1. reaction Al(Me-amd)(CH3)* → Al(CH3)* + Me-amd* on Ru(10-15), Me-amd: N,N'-dimethylacetamidinate: r2SCAN+rVV10//rev-vdW-DF2 (remark: the same calculation in rev-vdW-DF2 missed its lab check; no saddle, as the path falls straight to the products) energy of the proposed path's top above the adsorbed reactant 0.08 eV
2. decomposition of surface-bound CF$_2$O to surface-bound CFO and fluorine adatom on Rh(111): rev-vdW-DF2 (remark: this method missed its lab check; no saddle was found on the path) energy of the proposed path's top above the adsorbed reactant 0.12 eV, energy of the proposed path's top relative to the gas-phase reactant -0.45 eV
3. the reaction Ti(N(CH3)2)3(Cp)* → Ti(N(CH3)2)3* + (Cp)* on Al-terminated γ-TiAl(110): optB88-vdW//rev-vdW-DF2 (remark: the same calculation in rev-vdW-DF2 missed its lab check; no saddle, and the path may rise further) energy of the proposed path's top above the adsorbed reactant 0.64 eV, energy of the proposed path's top relative to the gas-phase reactant -0.55 eV
4. the reaction MoO2I* → MoOI* + O* on Si-terminated hexagonal MoSi2(10-11): rev-vdW-DF2 (remark: this method missed its lab check; no saddle, as the path falls straight to the products) energy of the proposed path's top above the adsorbed reactant 0.88 eV
5. reaction Al(N(CH3)2)(C2H5)2* → Al(N(CH3)2)(C2H5)* + C2H5* on Al-terminated Al3Ta(110): rev-vdW-DF2 (remark: this method missed its lab check; no saddle was found on the path) energy of the proposed path's top above the adsorbed reactant 0.15 eV, energy of the proposed path's top relative to the gas-phase reactant -1.96 eV
6. reaction NiCl* → Ni* + Cl* on Al/Ni-terminated NiAl(110) precovered with 7.5 AlCl per nm², simulation cell of 0.94 nm² in the surface plane: optB88-vdW//rev-vdW-DF2 (remark: the same calculation in rev-vdW-DF2 missed its lab check on clean surfaces' barriers; the layer rearranges into a higher form than its reference, and a lower one may exist; the barrier may be far too high, as the top wasn't joined to the reactant; no saddle, as the path falls straight to the products) energy of the proposed path's top above the adsorbed reactant 0.83 eV
7. O$_2$* → 2 O* on N/Ti-terminated TiN(100): r2SCAN+rVV10//rev-vdW-DF2 (remark: the same calculation in rev-vdW-DF2 missed its lab check; no saddle was found on the path) energy of the proposed path's top above the adsorbed reactant 0.00 eV, energy of the proposed path's top relative to the gas-phase reactant -3.19 eV
8. decomposition of surface-bound AlHF$_2$ to surface-bound AlF$_2$ and hydrogen adatom on Ir(111): rev-vdW-DF2 (remark: this method missed its lab check; a bond is so stretched that an adsorbate may be little more than its pieces; no saddle was found on the path) energy of the proposed path's top above the adsorbed reactant 0.19 eV
9. dissociation of adsorbed Al(CH$_3$CH(CH$_2$)CH$_3$)2I into adsorbed Al(CH$_3$CH(CH$_2$)CH$_3$)2 and I on Al-terminated Al$_3$Ti(110): r2SCAN+rVV10//rev-vdW-DF2 (remark: the same calculation in rev-vdW-DF2 missed its lab check; no saddle, as the path falls straight to the products; further bonds break past the saddle; the top lies below the separated reactants or products) energy of the proposed path's top above the adsorbed reactant -0.07 eV, energy of the proposed path's top relative to the gas-phase reactant -1.66 eV
10. decomposition of surface-bound MoOF$_2$ to surface-bound MoOF and fluorine adatom on Mo(321): r2SCAN+rVV10//rev-vdW-DF2 (remark: the same calculation in rev-vdW-DF2 missed its lab check; no saddle was found on the path) energy of the proposed path's top above the adsorbed reactant 0.14 eV
11. the reaction Si2* → 2 Si* on Al-terminated θ-CuAl2(001): RPBE//rev-vdW-DF2 (remark: an earlier saddle may be higher; no saddle was found on the path) energy of the proposed path's top above the adsorbed reactant 0.19 eV
12. decomposition of adsorbed Ni(CH$_3$CH(CH$_3$)NC(CH$_2$)NCH(CH$_3$)CH$_3$) to an adsorbed Ni atom and adsorbed CH$_3$CH(CH$_3$)NC(CH$_2$)NCH(CH$_3$)CH$_3$ on the Si-terminated (111) surface of NiSi$_2$: r2SCAN+rVV10//rev-vdW-DF2 (remark: the same calculation in rev-vdW-DF2 missed its lab check; no saddle was found on the path) energy of the proposed path's top above the adsorbed reactant 0.27 eV
13. reaction Ru(CH3NC(CH3)NCH2)(Me-amd)* → Ru(Me-amd)* + CH3NC(CH3)NCH2* on Ru/Si-terminated CsCl-type RuSi(110), Me-amd: N,N'-dimethylacetamidinate: rev-vdW-DF2 (remark: this method missed its lab check; no saddle, and the path may rise further) energy of the proposed path's top above the adsorbed reactant 0.94 eV
14. elementary step Al(CH$_3$)$_3$* → Al(CH$_3$)$_2$* + CH$_3$* over the Al/Co termination of CoAl(110) after deposition of 14.3 Al atoms per nm², simulation cell of 0.91 nm² in the surface plane: optB88-vdW//rev-vdW-DF2 (remark: the same calculation in rev-vdW-DF2 missed its lab check on clean surfaces' barriers; an adsorbed state may be short-lived; it may split as it lands; no saddle, as the path falls straight to the products; DFT didn't follow the whole path; the top lies below the separated reactants or products) energy of the proposed path's top above the adsorbed reactant -0.07 eV
15. cleavage of one H atom from adsorbed SiH$_2$Cl to form SiHCl* and H* on the Sc/Si termination of ScSi(010) (axes chosen so that c < a < b): rev-vdW-DF2 (remark: this method missed its lab check; no saddle, as the path falls straight to the products; the top lies below the separated reactants or products) energy of the proposed path's top above the adsorbed reactant 0.09 eV
16. reaction Ni(tmeda)Cl* → Ni(tmeda)* + Cl* on Ni/Si-terminated NiSi(111), tmeda: tetramethylethylenediamine: optB88-vdW//rev-vdW-DF2 (remark: the same calculation in rev-vdW-DF2 missed its lab check; no saddle, as the path falls straight to the products; the top lies below the separated reactants or products) energy of the proposed path's top above the adsorbed reactant -0.01 eV
17. surface reaction Co(cyclo[CCHCHCHCH])(ads) → Co(ads) + cyclo[CCHCHCHCH](ads) on CoSi$_2$(111) (Si termination): rev-vdW-DF2 (remark: this method missed its lab check; no saddle was found on the path) energy of the proposed path's top above the adsorbed reactant 1.01 eV
18. reaction TiF* → Ti* + F* on Si-terminated C54-TiSi2(111) precovered with 8.8 Si per nm², simulation cell of 1.36 nm² in the surface plane: r2SCAN+rVV10//rev-vdW-DF2 (remark: the same calculation in rev-vdW-DF2 missed its lab check on clean surfaces' barriers; the surface itself rearranges; no saddle was found on the path) energy of the proposed path's top above the adsorbed reactant 0.85 eV, energy of the proposed path's top above the separately adsorbed products 0.22 eV, energy of the proposed path's top less that on the clean surface, both relative to the gas -0.37 eV
19. elementary step Al(C$_2$H$_5$)$_3$F* + * → Al(C$_2$H$_5$)$_2$F* + C$_2$H$_5$* on Al-terminated RuAl(100): rev-vdW-DF2 (remark: this method missed its lab check; no saddle, as the path falls straight to the products; the top lies below the separated reactants or products) energy of the proposed path's top above the adsorbed reactant -0.08 eV
20. Zn(C$_2$H$_5$)–acac bond cleavage in Zn(C$_2$H$_5$)(acac)*, leaving Zn(C$_2$H$_5$)* and acac*, on Ni(111), acac: acetylacetonate: r2SCAN+rVV10//rev-vdW-DF2 (remark: the same calculation in rev-vdW-DF2 missed its lab check; no saddle was found on the path) energy of the proposed path's top above the adsorbed reactant 0.02 eV, energy of the proposed path's top relative to the gas-phase reactant -2.46 eV
21. the reaction Al(CH3)3F* → Al(CH3)2F* + CH3* on Al/Ir-terminated IrAl(110): RPBE//rev-vdW-DF2 (remark: no saddle was found on the path) energy of the proposed path's top above the adsorbed reactant 0.03 eV
22. surface decomposition of SiHF$_2$* to SiHF* + F* on the Si termination of tetragonal-phase WSi$_2$(112): optB88-vdW//rev-vdW-DF2 (remark: the same calculation in rev-vdW-DF2 missed its lab check; the surface itself rearranges; no saddle, as the path falls straight to the products) energy of the proposed path's top above the adsorbed reactant 0.37 eV
23. the reaction Rh(PF3)4* → Rh(PF3)3* + PF3* on Si-terminated MnP-type RhSi(011) (axes b < a < c): rev-vdW-DF2 (remark: this method missed its lab check; no saddle, as the path falls straight to the products) energy of the proposed path's top above the adsorbed reactant 0.08 eV
24. decomposition of adsorbed cyclic CH(SiI)CHCHCHCH to adsorbed cyclopentadienyl and adsorbed SiI on the silicon-terminated (011) surface of IrSi (axes ordered b < a < c): rev-vdW-DF2 (remark: this method missed its lab check; no saddle, as the path falls straight to the products; further bonds break past the saddle; the top lies below the separated reactants or products) energy of the proposed path's top above the adsorbed reactant 0.42 eV